Computed values

| compound | space group | case | theory | result |
|---|---|---|---|---|
| Co3InC | Pm-3m | - | r²SCAN | mass per unit volume 9.00 g/cm^3; formation energy with respect to competing phases 98 meV per atom; cohesive energy 4.74 eV/atom; density of states at the Fermi level 0.36 per eV per atom |
| B₄Co₄MgSc | No. 123 | - | r²SCAN | net magnetic moment μ 0.00 Bohr magnetons per atom |
| MnPO4 | Pnma | - | r2SCAN+U | maximum atomic magnetic moment μ_max 3.30 μ_B; magnetic polarization J 0.00 T; energy change from FM to the most stable non-FM ordering -10 meV per magnetic atom |
| As₄Si₃ | No. 215 | - | HSE06, with r2SCAN's spin-orbit correction | calculated band-gap energy (E_g) in the PV cell 0.88 eV |
| Ca₂O₃V | No. 71 | - | r2SCAN+U | maximum atomic magnetic moment μ_max 1.61 μ_B; magnetic polarization J 0.00 T; energy change from FM to the most stable non-FM ordering -154 meV per magnetic atom |
| Cu₃Mo₂O₉ | No. 11 | - | r²SCAN | bulk modulus B 58 GPa |
| KLa2CuSe4 | Cmcm | (001) surface | r2SCAN+rVV10 | γ_surf 0.55 J/m^2 |
| Gd2S3-type O₃Sc₂ | - | ion: O, by: vacancy, directions: 1 | a learned potential (on structures that it relaxed and DFT didn't) | O vacancy migration barrier along the lowest-energy path (machine-learning potential) 0.46 eV |